Simulation summary

1. Fe2B2O5 [P-1], neutral O vacancy defect (VO) (site 5 of 5), 36-atom simulation cell: SOGGA11 average DOS within approximately ±0.4 eV of the Fermi level 0.273 states/eV per atom, near-EF spin polarization -99.67 %, M_tot per cell 32 μB, largest on-site spin moment 3.657 μB
2. LaPtRhGe2 (lanthanum platinum rhodium germanide) [P4/nmm]: r2SCAN+SOC ΔHf -1.03 eV/atom